Simulation summary

Compound, System, Theory, Remark, Result
"slab of Si₀.₅Ge₀.₅(100) with OH and H bonded to the Si and Ge atoms of each dimer, respectively, on alternating sides of the row", "etch step (*Ge)2(*GeH)Si(OH) + HF(g) → (*Ge)2(*GeH)SiF + H2O(g) (HF replacing OH), at the Si that starts bonded to O at 1.66, Ge at 2.39, Ge at 2.39 and Ge at 2.46 Å, whose 1.66 Å bond breaks, 1.22 nm² cell", transition-state theory on RPBE//r2SCAN+rVV10, r2SCAN+rVV10 missed its lab check on barriers; one random arrangement of the alloy, "log₁₀[r(1 Torr, 25 °C)/s⁻¹] for reaction from the gas phase (r per free site) -12.0; log₁₀[r(1 Torr, 250 °C)/s⁻¹] for reaction from the gas phase (r per free site) -5.9; log₁₀[r(1 Torr, 600 °C)/s⁻¹] for reaction from the gas phase (r per free site) -2.7; log10 of the rate constant in s⁻¹ for reaction from the adsorbed state at 25 °C -6.3; log10 of the rate constant in s⁻¹ for reaction from the adsorbed state at 250 °C 1.7"
otherwise H-passivated GaN(0001) slab in which one Sc replaces the nearest like top-layer atom not bonded to the reactive site, "reaction NH3(g) + CH3* → NH2* + CH4(g) (exchange with a surface group; the molecule's H atom bonds to the surface group's C atom, and the rest of the molecule stays on the surface) at a surface Ga atom, H on three top atoms in four, a neighbouring Ga bears H, 1.05 nm² cell", transition-state theory on rev-vdW-DF2//r2SCAN+rVV10, not checked against measurements; the barrier may be largely the molecule's release from another site; the surface rearranged as it relaxed, log10 of the gas-surface reaction rate in s⁻¹ per free site at a reactant gas pressure of 1 Torr and 700 °C -1.7; log10 of the gas-surface reaction rate in s⁻¹ per free site at a reactant gas pressure of 1 Torr and 900 °C -1.1; log10 of the gas-surface reaction rate in s⁻¹ per free site at a reactant gas pressure of 1 Torr and 1100 °C -0.6; log10 of the rate constant in s⁻¹ from the adsorbed state at 700 °C 5.6; log10 of the rate constant in s⁻¹ from the adsorbed state at 900 °C 6.9; log10 of the rate constant in s⁻¹ from the adsorbed state at 1100 °C 7.8
α-cristobalite SiO2(101) with 4.9 single silanols per nm², "etch step (*NH)2(*O)SiF + CH3F(g) → (*NH)(*O)SiF2 + *NH(CH3) (CH3F breaking the Si-N back bond; NH in place of two of the site's O neighbours), 1.63 nm² cell", transition-state theory on RPBE//r2SCAN+rVV10, r2SCAN+rVV10 missed its lab check on barriers; a lower path may exist, "log10 of the rate of passing over the activation barrier in s⁻¹ per available site, gas reactant at 1 Torr, 25 °C -51.3; log10 of the rate of passing over the activation barrier in s⁻¹ per available site, gas reactant at 1 Torr, 250 °C -28.7; log10 of the rate of passing over the activation barrier in s⁻¹ per available site, gas reactant at 1 Torr, 600 °C -16.4"
beta-ZrF₄ (100), "ligand transfer F* + BCl3 → Cl* + BFCl2, which hands Cl to a top Zr atom (originally bonded to 6 F; already with 2 Cl in place of as many F), 1.54 nm² cell", transition-state theory on HSE06-D3(BJ)//r2SCAN+rVV10, r2SCAN+rVV10 missed its lab check on barriers, "log10 of the rate of passing over the activation barrier in s⁻¹ per available site, gas reactant at 1 Torr, 150 °C -4.7; log10 of the rate of passing over the activation barrier in s⁻¹ per available site, gas reactant at 1 Torr, 250 °C -3.5; log10 of the rate of passing over the activation barrier in s⁻¹ per available site, gas reactant at 1 Torr, 350 °C -2.8; log10 of the rate constant (s⁻¹) from the adsorbed state at 150 °C 1.1; log10 of the rate constant (s⁻¹) from the adsorbed state at 250 °C 3.2; log10 of the rate constant (s⁻¹) from the adsorbed state at 350 °C 4.6"
H-capped In₀.₅Ga₀.₅P(001)-2×2, "reaction SiH4(g) + H* → SiH3* + H2(g) (exchange with a surface group; the molecule's H atom bonds to the surface group's H atom, and the rest of the molecule stays on the surface) at a surface P atom, one H on each dimer, 1.28 nm² cell", transition-state theory on HSE06-D3(BJ)//r2SCAN+rVV10, not checked against measurements; one random arrangement of the alloy, log10 of the gas-surface reaction rate in s⁻¹ per free site at a reactant gas pressure of 1 Torr and 400 °C -7.1; log10 of the gas-surface reaction rate in s⁻¹ per free site at a reactant gas pressure of 1 Torr and 550 °C -5.3; log10 of the gas-surface reaction rate in s⁻¹ per free site at a reactant gas pressure of 1 Torr and 700 °C -4.1; log10 of the rate constant in s⁻¹ from the adsorbed state at 400 °C -1.0; log10 of the rate constant in s⁻¹ from the adsorbed state at 550 °C 1.2; log10 of the rate constant in s⁻¹ from the adsorbed state at 700 °C 2.7
"Si(111), with one CH3 on each top Si atom", "etch step (*Si)3Si(CH3) + HCl(g) → (*Si)2SiCl(CH3) + *SiH (HCl breaking the Si-Si back bond), 1.15 nm² cell", transition-state theory on HSE06-D3(BJ)//r2SCAN+rVV10, r2SCAN+rVV10 missed its lab check on barriers, "log₁₀[r(1 Torr, 25 °C)/s⁻¹] for reaction from the gas phase (r per free site) -33.2; log₁₀[r(1 Torr, 250 °C)/s⁻¹] for reaction from the gas phase (r per free site) -17.9; log₁₀[r(1 Torr, 600 °C)/s⁻¹] for reaction from the gas phase (r per free site) -9.7; log10 of the rate constant in s⁻¹ for reaction from the adsorbed state at 25 °C -26.5"
Cl-covered Ge(111), "reaction AsH3(g) + Cl* → AsH2* + HCl(g) (exchange with a surface group; the two bonds swap partners) at a surface Ge atom, 1.25 nm² cell", transition-state theory on rev-vdW-DF2//r2SCAN+rVV10, not checked against measurements, log10 of the gas-surface reaction rate in s⁻¹ per free site at a reactant gas pressure of 1 Torr and 300 °C -10.7; log10 of the gas-surface reaction rate in s⁻¹ per free site at a reactant gas pressure of 1 Torr and 400 °C -8.9; log10 of the gas-surface reaction rate in s⁻¹ per free site at a reactant gas pressure of 1 Torr and 500 °C -7.4
(0001) surface of β-Si₃N₄ covered with NH₂ (6.0 nm⁻²) and NH (6.0 nm⁻²), "reaction N-H* + SiH2I2 → N-SiHI2* + H2 (first ligand exchange), 1.50 nm² cell", transition-state theory on r2SCAN+rVV10, this method missed its lab check on barriers, log10 of the pseudo-first-order rate constant (s⁻¹) for reaction of a free site with the gas at 1 Torr and 100 °C -10.1; log10 of the pseudo-first-order rate constant (s⁻¹) for reaction of a free site with the gas at 1 Torr and 200 °C -8.0; log10 of the pseudo-first-order rate constant (s⁻¹) for reaction of a free site with the gas at 1 Torr and 300 °C -6.6; log10 of the pseudo-first-order rate constant (s⁻¹) for reaction of a free site with the gas at 1 Torr and 400 °C -5.6; log10 of the rate constant (s⁻¹) for reaction from the adsorbed state at 100 °C -4.9; log10 of the rate constant (s⁻¹) for reaction from the adsorbed state at 200 °C -1.1
H-terminated AlN(0001̄), "reaction Al(CH3)3(g) + H* → Al(CH3)2* + CH4(g) (exchange with a surface group; the molecule's C atom bonds to the surface group's H atom, and the rest of the molecule stays on the surface) at a surface N atom, H on three top atoms in four, 1.00 nm² cell", transition-state theory on ωB97M-V//r2SCAN+rVV10, not checked against measurements, log10 of the gas-surface reaction rate in s⁻¹ per free site at a reactant gas pressure of 1 Torr and 1100 °C 2.2; log10 of the gas-surface reaction rate in s⁻¹ per free site at a reactant gas pressure of 1 Torr and 1350 °C 1.8; log10 of the gas-surface reaction rate in s⁻¹ per free site at a reactant gas pressure of 1 Torr and 1600 °C 1.6; log10 of the rate constant in s⁻¹ from the adsorbed state at 1100 °C 8.2; log10 of the rate constant in s⁻¹ from the adsorbed state at 1350 °C 9.1; log10 of the rate constant in s⁻¹ from the adsorbed state at 1600 °C 9.7
MgCl2(10-14), "ligand transfer Cl* + HCOOH → HCOO* + HCl, which hands HCOO to a top Mg atom (originally bonded to 5 Cl), 1.56 nm² cell", transition-state theory on ωB97M-V//r2SCAN+rVV10, r2SCAN+rVV10 missed its lab check on barriers; a lower path may exist; the products lie above the transition state, "log10 of the rate of passing over the activation barrier in s⁻¹ per available site, gas reactant at 1 Torr, 150 °C 4.8; log10 of the rate of passing over the activation barrier in s⁻¹ per available site, gas reactant at 1 Torr, 250 °C 4.1; log10 of the rate of passing over the activation barrier in s⁻¹ per available site, gas reactant at 1 Torr, 350 °C 3.6; log10 of the rate constant (s⁻¹) from the adsorbed state at 150 °C 4.8; log10 of the rate constant (s⁻¹) from the adsorbed state at 250 °C 6.3; log10 of the rate constant (s⁻¹) from the adsorbed state at 350 °C 7.4"
"α-Al₂O₃ (0001), clean surface", "etch step CHF3(g) → CF2 (near the surface, with no covalent bond to it) + F (on 1 Al) + H (on 1 O) (CHF3 breaking its C-F bond), 1.37 nm² cell", transition-state theory on ωB97M-V//r2SCAN+rVV10, not checked against measurements, "log10 of the rate of passing over the activation barrier in s⁻¹ per available site, gas reactant at 1 Torr, 250 °C 3.1; log10 of the rate of passing over the activation barrier in s⁻¹ per available site, gas reactant at 1 Torr, 600 °C 2.7; log10 of the rate constant (s⁻¹) from the adsorbed state at 25 °C 2.7; log10 of the rate constant (s⁻¹) from the adsorbed state at 250 °C 6.9; log10 of the rate constant (s⁻¹) from the adsorbed state at 600 °C 9.3"
"hydroxylated monoclinic HfO₂(1̄11) surface with terminal and bridging OH densities of 2.3 and 2.3 nm⁻², respectively", "reaction O-MoF5* + H2O → O-MoF4(OH)* + HF (co-reactant's ligand exchange; following O-H* + MoF6 → O-MoF5* + HF; the grafted Mo is bonded to two O of the surface), 1.31 nm² cell", transition-state theory on rev-vdW-DF2//r2SCAN+rVV10, r2SCAN+rVV10 missed its lab check on barriers; a higher saddle may lie on the way; the barrier may be largely the molecule's release from another site; the reference surface relaxed to a lower form, log10 of the gas-surface reaction rate in s⁻¹ per free site at a reactant gas pressure of 1 Torr and 300 °C -3.0; log10 of the gas-surface reaction rate in s⁻¹ per free site at a reactant gas pressure of 1 Torr and 400 °C -2.3; log10 of the rate constant in s⁻¹ from the adsorbed state at 100 °C -11.0; log10 of the rate constant in s⁻¹ from the adsorbed state at 200 °C -6.0; log10 of the rate constant in s⁻¹ from the adsorbed state at 300 °C -2.7; log10 of the rate constant in s⁻¹ from the adsorbed state at 400 °C -0.4
otherwise H-passivated 4H-SiC(0001̄), "reaction SiH2Cl2(g) → SiH2Cl* + Cl* (dissociative adsorption) at two neighbouring top atoms (bare C and bare C), 0.98 nm² cell", transition-state theory on rev-vdW-DF2//r2SCAN+rVV10, r2SCAN+rVV10 missed its lab check on barriers; a barrierless path may exist; a spin crossing wasn't calculated; its electronic state is in doubt, log10 of the gas-surface reaction rate in s⁻¹ per free site at a reactant gas pressure of 1 Torr and 1100 °C 2.7; log10 of the gas-surface reaction rate in s⁻¹ per free site at a reactant gas pressure of 1 Torr and 1350 °C 2.7; log10 of the gas-surface reaction rate in s⁻¹ per free site at a reactant gas pressure of 1 Torr and 1600 °C 2.8
"Si(001) 2×1 surface, H-terminated away from the reaction site, with one Sn atom in the nearest top-layer site of the same kind not bonded to the reaction site", "reaction SiHCl3(g) → SiHCl2* + Cl* (dissociative adsorption) at the two atoms of one dimer (bare Si and bare Si), 2.36 nm² cell", transition-state theory on HSE06-D3(BJ)//r2SCAN+rVV10, r2SCAN+rVV10 missed its lab check on barriers, log10 of the gas-surface reaction rate in s⁻¹ per free site at a reactant gas pressure of 1 Torr and 400 °C 3.7; log10 of the gas-surface reaction rate in s⁻¹ per free site at a reactant gas pressure of 1 Torr and 600 °C 3.2; log10 of the gas-surface reaction rate in s⁻¹ per free site at a reactant gas pressure of 1 Torr and 800 °C 2.9; log10 of the gas-surface reaction rate in s⁻¹ per free site at a reactant gas pressure of 1 Torr and 1000 °C 2.7; log10 of the rate constant in s⁻¹ from the adsorbed state at 400 °C 10.9; log10 of the rate constant in s⁻¹ from the adsorbed state at 600 °C 11.1
"H-terminated Si₀.₇₅Ge₀.₂₅(001)-(2×1), pseudomorphically strained to Si (−1.0%)", "reaction GeH4(g) + H* → GeH3* + H2(g) (exchange with a surface group; the molecule's Ge atom gives one of its own H atoms to the leaving group, and takes the surface's) at a surface Si atom, 2.36 nm² cell", transition-state theory on rev-vdW-DF2//r2SCAN+rVV10, not checked against measurements; a higher saddle may lie on the way; one random arrangement of the alloy; other bonds change too, log10 of the gas-surface reaction rate in s⁻¹ per free site at a reactant gas pressure of 1 Torr and 400 °C -8.7; log10 of the gas-surface reaction rate in s⁻¹ per free site at a reactant gas pressure of 1 Torr and 600 °C -5.6; log10 of the gas-surface reaction rate in s⁻¹ per free site at a reactant gas pressure of 1 Torr and 800 °C -3.6; log10 of the gas-surface reaction rate in s⁻¹ per free site at a reactant gas pressure of 1 Torr and 1000 °C -2.1
bare anatase TiO2(001), "etch step *TiF + HF(g) → *TiF-F + H (on 1 OH) (HF splitting its H-F bond; once the site has reacted with 1 HF), 1.28 nm² cell", transition-state theory on rev-vdW-DF2//r2SCAN+rVV10, not checked against measurements; a barrierless path may exist; a lower path may exist, "log10 of the rate of passing over the activation barrier in s⁻¹ per available site, gas reactant at 1 Torr, 25 °C -2.4; log10 of the rate of passing over the activation barrier in s⁻¹ per available site, gas reactant at 1 Torr, 250 °C 0.0; log10 of the rate of passing over the activation barrier in s⁻¹ per available site, gas reactant at 1 Torr, 600 °C 1.3; log10 of the rate constant (s⁻¹) from the adsorbed state at 25 °C -1.4; log10 of the rate constant (s⁻¹) from the adsorbed state at 250 °C 5.0; log10 of the rate constant (s⁻¹) from the adsorbed state at 600 °C 8.4"
amorphous InGaZnO₄ with 6.9 OH/nm², "reaction O-Ta(NtBu)(NEt2)2* + H2O → O-Ta(NtBu)(NEt2)(OH)* + HNEt2 (co-reactant's ligand exchange; following O-H* + Ta(NtBu)(NEt2)3 → O-Ta(NtBu)(NEt2)2* + HNEt2; the grafted Ta is bonded to two O of the surface), 1.16 nm² cell", transition-state theory on HSE06-D3(BJ)//r2SCAN+rVV10, r2SCAN+rVV10 missed its lab check on barriers; a higher saddle may lie on the way; one patch of a glass that a learned potential made; the reference surface relaxed to a lower form, log10 of the gas-surface reaction rate in s⁻¹ per free site at a reactant gas pressure of 1 Torr and 200 °C 2.3; log10 of the gas-surface reaction rate in s⁻¹ per free site at a reactant gas pressure of 1 Torr and 300 °C 2.3; log10 of the gas-surface reaction rate in s⁻¹ per free site at a reactant gas pressure of 1 Torr and 400 °C 2.3; log10 of the rate constant in s⁻¹ from the adsorbed state at 100 °C 1.4; log10 of the rate constant in s⁻¹ from the adsorbed state at 200 °C 3.7; log10 of the rate constant in s⁻¹ from the adsorbed state at 300 °C 5.3
clean AlAs(110) surface, "reaction PH3(g) → PH2* + H* (dissociative adsorption; PH2 goes to the Al atom and H to the As atom) at two bonded surface atoms (bare Al and bare As), 1.36 nm² cell", transition-state theory on RPBE//r2SCAN+rVV10, r2SCAN+rVV10 missed its lab check on barriers, log10 of the gas-surface reaction rate in s⁻¹ per free site at a reactant gas pressure of 1 Torr and 400 °C -4.2; log10 of the gas-surface reaction rate in s⁻¹ per free site at a reactant gas pressure of 1 Torr and 550 °C -3.0; log10 of the gas-surface reaction rate in s⁻¹ per free site at a reactant gas pressure of 1 Torr and 700 °C -2.0; log10 of the rate constant in s⁻¹ from the adsorbed state at 400 °C 3.3; log10 of the rate constant in s⁻¹ from the adsorbed state at 550 °C 5.0; log10 of the rate constant in s⁻¹ from the adsorbed state at 700 °C 6.1